DFT results

Calculations on CH2CHCHCH2(a) → CH2CHCHCH(a) + H(a) on the Ru(0001) facet with RPBE//rev-vdW-DF2 yield an activation barrier from the adsorbed reactant of 0.36 eV and an energy of the transition state relative to the gas-phase reactant of -0.65 eV.

Calculations on the aqueous conversion of [Sr(C2H3O2)(H2O)8]⁺ (capped square antiprismatic, singlet, ligand bound by 1 carboxyl O) to [Sr(C2H3O2)(H2O)6]⁺ (dodecahedral, singlet, ligand bound by 2 carboxyl O) (balanced by liquid water; ligand, in any protonation state: acetate) with LC-ωPBE-D3(BJ)/SMD//B3LYP-D4 with no outer waters (remark: not checked against measurements) yield a standard Gibbs energy change at 25 °C of -19.3 kJ/mol.

Calculations on Gd at the Si position in 3C-silicon carbide (charge -1, defect conc. 1E20 cm-3, w/o free-carrier scattering) with HSE06 (partly with r2SCAN force constants) + T-matrix and Boltzmann transport (remark: the same calculation in r2SCAN missed its lab check on dopants that give free carriers; the defect's scattering is probably a little low; from a small supercell, whose images affect the defect strongly) yield a lattice thermal conductivity at 300 K (free paths limited by boundaries to 20 nm) of 31.0 W/(m K), a lattice thermal conductivity at 300 K (free paths limited by boundaries to 100 nm) of 67.7 W/(m K) and a lattice thermal conductivity at 300 K (free paths limited by boundaries to 1000 nm) of 102 W/(m K).

With PBEsol, we obtain for SnS-structured monolayer GeSe (at -2% strain along the zigzag axis with the other axis held, in a form with no polar shift, on the polar form's lattice) (remark: not checked against measurements) an energy relative to the polar form of 29.19 meV per 4-atom cell.

With r2SCAN + T-matrix and Boltzmann transport, we obtain for Mg at the In position in indium gallium zinc oxide in R3m, no. 160 (ordered approximant, net defect charge +1 e, 1×10²⁶ defects/m³, e-ph scattering omitted) (remark: this method missed its lab check on dopants that give free carriers; the defect's scattering is probably a little low; the real, disordered material conducts heat much less well) a mean phonon-defect scattering rate from the force-constant change alone (0.5 THz) of 0.078 ns⁻¹, a mean phonon-defect scattering rate from the force-constant change alone (1 THz) of 1.2 ns⁻¹, a mean phonon-defect scattering rate from the force-constant change alone (1.5 THz) of 8.0 ns⁻¹, a mean phonon-defect scattering rate from the force-constant change alone (2 THz) of 23 ns⁻¹, a mean phonon-defect scattering rate from the force-constant change alone (3 THz) of 61 ns⁻¹ and a mean phonon-defect scattering rate from the force-constant change alone (4 THz) of 93 ns⁻¹.

With r2SCAN-D4//ωB97X-D3(BJ), we obtain for the gas-phase abstraction Ru(C2H5)Cp(CO)2 + CH3 → Ru(CH3CH)Cp(CO)2 + CH4 (remark: the same calculation in ωB97M-V missed its lab check on activation energies) an activation enthalpy at 298 K (from separated reactants, doublet path) of 21.1 kJ/mol.

Calculations on a Zn atom (bonded to 4 O; 3.90 Å from the defect) at interstitial H (charge -1; as a hydroxyl; nearest metals Zn at 2.5 Å, Zn at 2.6 Å, Ga at 2.9 Å, In at 3.4 Å and Ga at 3.5 Å) in amorphous In-Ga-Zn oxide (In:Ga:Zn = 1:1:2) with HSE06 on r2SCAN geometries (remark: such values missed their lab check; a learned potential made the glass; metals trap two of the electrons, and in HSE06 such forms are almost never as stable as charge +1) yield a quadrupole coupling C_Q of ⁶⁷Zn of 24.0 MHz.

Calculations on gaseous MoBr(CO)4 (name: bromotetracarbonylmolybdenum) with r2SCAN-D4//ωB97X-D3(BJ) (remark: not checked against measurements) yield a vertical ionization energy of 8.43 eV, a vertical electron affinity of 3.19 eV, an adiabatic electron affinity of 3.62 eV and an anion vertical detachment energy of 3.82 eV.